Q: What does r2SCAN+rVV10 give for InBi [P4/nmm]?
A: The small-sphere absorption in water over the 400–700 nm range is 12 μm²/μm³ and the small-sphere absorption in water over the 700–1350 nm range is 2.5 μm²/μm³.